First-principles data

Formula & Symmetry & Case & Functional & Remark & E_surf [J/m2] \\
\hline
(100)-oriented Fe2CoPt surface & I-4m2 & 7.2 Å thick film & BEEF-vdW & doubtful: it includes the strain energy of another functional's geometry & 2.16 \\